Calculated properties

HSE06 predicts that Se_O in monoclinic HfO2 (charge -1, spin 1/2, on the O site with 3 Hf at a mean 2.08 Å, about C1 symmetry, nucleus: Hf with 7 O at 2.05 to 2.24 Å, 3.48 Å from the atom with the most spin) (remark: hardly checked against measurements for such a metal; the orbital term is left out, and may be large; the isotropic part lacks core polarization) has an isotropic component of the ¹⁷⁷Hf hyperfine tensor of 8.05 MHz and a ¹⁷⁷Hf anisotropic hyperfine parameter b (A∥ = a + 2b) of -0.33 MHz.
r²SCAN on HSE06 geometries predicts that Al on Zr's site next to N on O's site in HfZrO4 (Pc) (polar orthorhombic phase, Hf and Zr in alternate (001) planes, charge +3, spin 1/2, on the O site with 1 Hf and 2 Zr at a mean 2.11 Å, about C1 symmetry, nucleus: Hf with 7 O at 2.10 to 2.25 Å, 3.17 Å from the atom with the most spin) (remark: the isotropic part lacks core polarization) has an isotropic component of the ¹⁷⁷Hf hyperfine tensor of 13.9 MHz and a ¹⁷⁷Hf anisotropic hyperfine parameter b (A∥ = a + 2b) of 1.26 MHz.